Simulation summary

Within DFT-r2SCAN, an ordered alloy with Co substituting for 1 of 16 Ru atoms in ruthenium (P6₃/mmc) (neutral Ru₁₅Co supercell, space group P-6m2) (remark: good to about 1 Å³) is found to have a volume change per Co atom (from the pure host) of -2.6 Å³.